SrCuZnGa (space group R3m)
functional: r²SCAN
average volume per atom: 21.9 Å³ per atom

Ta6NiPt (space group Pm-3)
functional: MS1
average volume per atom: 16.4 Å³ per atom